DFT results

- MgAl3 (Cmmm), +1.5% biaxial strain in the (001) plane: PBE (remark: doubtful) E(ε) − E(0) 2.484 meV per atom
- ordered Ta$_{0.75}$Nb$_{0.25}$S$_2$, two-dimensional crystal, strained +2% along both in-plane axes: PET-MAD-S 1.6 (machine-learned potential) frequency of the lowest Γ-point optical mode (negative values denote imaginary frequencies) 79.18 1/cm
- SnCSi2O8 (C2), -1.5% biaxial strain in the (010) plane: PBE conduction-band effective mass 0.65 m0
- ordered MoSe$_{0.5}$S$_{1.5}$, two-dimensional crystal, uniaxial ε = -0.8% along the shortest lattice translation: HSE06@PBE theoretical direct band gap 2.267 eV
- BLiS$_2$ (P3m1), uniaxially strained by -2% along [0001]: LDA (remark: without LO-TO splitting) ω$_{max}$(Γ) 939 1/cm
- ordered Sn$_{0.5}$Si$_{0.5}$O$_2$ (Cmmm): PBEsol static dielectric constant 12.9
- Cu2CoSnSe4 (C2), +3% biaxial strain in the (001) plane: SevenNet-0 (machine-learned potential) E(ε) − E(0) 9.412 meV per atom, average of the two in-plane principal stresses (tension taken as positive) 2.147 GPa
- K5NI2 (P4/mmm): SevenNet-0 (machine-learned potential) mean atomic volume 38.8 Å³/atom
- omega-phase Hf: PBEsol frequency of the lowest Γ-point optical mode (negative values denote imaginary frequencies) 66.08 1/cm
- Br$_6$Cs$_2$PbZn (Pmm2), under 1 GPa pressure: LDA a 5.601 Å, unit-cell edge length b 9.973 Å, unit-cell edge length c 5.816 Å, ρ$_{calc}$ 5.202 g/cm3, nearest-neighbor distance averaged over all atoms 2.789 Å, minimum distance from Cs to its nearest neighbors 3.622 Å
- SSeSn (P6$_3$mc): PBE+D3(BJ) mean atomic volume 24.2 Å³/atom
- C$_2$HfSi (R3m), (0001) plane strained biaxially by +2%: HSE06@PBE theoretical E$_{gap}$ 2.12 eV